HSE06 run on 4H-SiC (space group P63mc), Cr on Si's site, 4H polytype, charge 0, spin 1, on the quasi-cubic site of Si, about C3v symmetry, nucleus: C with 3 Si at 1.88 Å and 1 Cr at 1.97 Å, 1.97 Å from the atom with the most spin finished: principal ¹³C hyperfine coupling constant of smallest magnitude = -22.2 MHz, ¹³C hyperfine principal value A2 (intermediate in magnitude) = -22.2 MHz, principal ¹³C hyperfine coupling constant of largest magnitude = -25.5 MHz, core-polarization correction to the ¹³C Fermi-contact hyperfine coupling = 4.20 MHz